DFT results

Compound	Space group	Theory	Mean atomic volume [A^3/atom]
tetragonal ordered HgSe0.5S0.5	P-4m2	AM05	27
monoclinic ordered Hf0.5Zr0.5Si	P21/m	SevenNet-0 (machine-learned potential)	18
GeSe2	I-42d	PET-OMAD-S (machine-learned potential)	27
orthorhombic LaCu3Ni2	Cmmm	PET-OMat-S (machine-learned potential)	15